Calculated properties

compound	symmetry	system	theory	remark	distance between H and its nearest neighbor Hf in the -2 charge state [Å]	off-center distance of the H dopant, charge state -2 [Å]	distance between H and its nearest neighbor Si in the -3 charge state [Å]	off-center distance of the H dopant, charge state -3 [Å]
HfSiO4	I41/amd	H on O's site	DFT (r2SCAN)	this charge state isn't settled	1.85	1.05	1.76	1.06